Formula  Space group  Case  Functional  Result
Ga4TeSe3  Pmn21  Al substituting for Ga (site 3 of 4), 1 in 16  r2SCAN+D3(BJ)  substitution energy -0.3 eV
IrSn  P-3m1, No. 164  magnesium-on-tin substitution (Mg_Sn), site fraction 1/18  HISS  density of states N(E) averaged over approximately E_F ± 0.4 eV 0.287 states/eV per atom
(010)-oriented Hf3NbCN2 surface  Imm2, No. 44  11.3 Å thick  vdW-DF-cx  workfunction 3.0 eV
BaNiSi2  P21/m, No. 11  -  HSEsol  density of states N(E) averaged over approximately E_F ± 0.4 eV 0.428 states/eV per atom
(110)-oriented ordered NbW0.5Mo0.5 surface  F-43m, No. 216  6.8 Å thick  DFT (LDA)  workfunction 4.9 eV
Mg3ZrPd4  P4/mmm, No. 123  neutral antisite palladium on the magnesium sublattice (Pd_Mg) (8-fold site), 32-site supercell, all Δμ = 0 relative to the elemental phases  PET-MAD-S 1.6 (machine-learned potential)  defect formation enthalpy ΔH_f 0.8 eV
VIrGa  -  (10-10)-cut slab, approximately 12 Å thick, indexed in the ordered unit cell, with In on the outermost Ga sites  DFT-HSE06  workfunction 4.4 eV
Sc9ZrAl2  P4/mmm, No. 123  -  SCAN+rVV10  density of states N(E) averaged over approximately E_F ± 0.4 eV 1.249 states/eV per atom